Simulation summary

Hf3ZrO in No. 221 / DFT-PBEsol / D(E) averaged from about 0.2 eV below to about 0.2 eV above EF 0.687 states/eV per atom / VRH shear modulus G 79.10 GPa / polycrystalline Young's modulus (Hill) 201.0 GPa / C11 226.5 GPa / C12 105.9 GPa / C44 94.86 GPa
MoPt in Pmma / DFT (LDA) / volume per atom 14.6 Å³/atom